* SnSiSe4 (Cmmm): rSCAN (remark: doubtful: it includes the strain energy of another functional's geometry) heat of formation -0.12 eV per atom
* VMoN₂ (P6̄m2): DFT-r2SCAN cell volume per atom 9.3 Å3/atom
* FeGe2SeTe2 (P3m1): DFT-PBEsol (remark: not the ground state) ρ 6.721 g/cm3, mean nearest-neighbor separation 2.753 Å, a-axis lattice constant 3.963 Å, c-axis length 9.724 Å, average nearest-neighbor distance at the 3-coordinate Fe site 2.572 Å
* RuSe₂ (Pnnm): PBE0 calculated band gap Eg 2.04 eV; vs experiment: RuSe2 (Pa-3): band gap 0.9 eV